titanium (P6₃/mmc, #194), Sn on Ti's site at the top of the slip by 1/3[-12-10] on (10-10); r2SCAN (remark: this method probably overstates the magnetism); magnetic moment of Sn (on the site nearest the fault plane): 0.02 μB; magnetic moment of Sn (far from the fault): 0.00 μB
zirconium diboride (P6/mmm, #191), added Sn atom, having taken the site of one B, which it pushed off; r2SCAN; magnetic moment of Sn: 0 μB; relaxation volume: 32.2 Å³; shortest Sn-B distance: 2.13 Å; shortest Sn-Zr distance: 2.68 Å